Simulation summary

## Cs2AuMnBr6 [I4/mmm], neutral Au-on-Cs antisite, 30-atom cell
PBEsol+DMFT results
maximum long-time d-shell magnetic moment in the paramagnetic phase: 4.379 μ_B
largest instantaneous d-shell magnetic moment: 4.453 μ_B